Calculated properties

When D022 NbNi$_3$ (-1% uniaxial strain along [001]) is calculated with r²SCAN, the lattice parameter along the a axis is 3.619 Å, the lattice constant c is 7.341 Å, the mass density is 9.293 g/cc, the nearest-neighbor distance averaged over all atoms is 2.559 Å, the minimum distance from Ni to its nearest neighbors is 2.559 Å and the maximum first-shell Ni–neighbour separation r$_{max}$ is 2.577 Å. As measured, unstrained NbNi3 (D022, I4/mmm) has a = 3.62, c = 7.41 Å.